Task: estimate the r²SCAN ΔSCF on r²SCAN+rVV10 geometries result for a surface Ir atom (bonded to 9 Ir, and to Ru of the adsorbate; level with the adsorbate-free surface's top heavy atom) beside intact adsorbed RuCp2 on pristine Ir(111) (surface concentration Γ = 0.98 nm⁻²) (remark: its lab check passed, but had no case like this; partly dissociated, with a bond stretched by over 18%; at best metastable, as a reacted form is lower).
Answer: core-level Ir 4f7/2 binding energy (from the Fermi level, calibrated to one measured line) 60.39 eV, core-level Ir 4f7/2 binding-energy shift (relative to the substrate's own line) -0.41 eV, initial-state part of the Ir 4f7/2 shift (relative to the substrate's own line) -0.43 eV and final-state (screening) part of the Ir 4f7/2 shift (relative to the substrate's own line) 0.02 eV